Task: estimate the HSE06 result for germanium in an interstitial position (Ge_i) in diamond cubic elemental silicon (Fd-3m) (charge +1, spin 1/2, about C3v symmetry, nucleus: Si with 4 Si at 2.35 to 2.41 Å, 2.97 Å from the atom with the most spin, mean of 3 alike) (remark: this charge is never the stable one; probably depends on the cell's size; the isotropic part lacks core polarization).
Answer: ²⁹Si Fermi contact term -14.7 MHz and anisotropic ²⁹Si hyperfine constant b (A∥ = a + 2b) -1.00 MHz

Task: estimate the r2SCAN on HSE06 geometries result for P on Si's site next to a vacancy of Si in 4H-SiC (P63mc) (4H polytype, charge -2, spin 1/2, on the hexagonal site of Si and the quasi-cubic site of Si, about C1 symmetry, nucleus: Si with 4 C at 1.83 to 1.91 Å, 1.83 Å from the atom with the most spin, the lower in isotropic coupling's size of 2 such) (remark: the isotropic part lacks core polarization).
Answer: ²⁹Si Fermi contact term 29.2 MHz and anisotropic ²⁹Si hyperfine constant b (A∥ = a + 2b) 0.55 MHz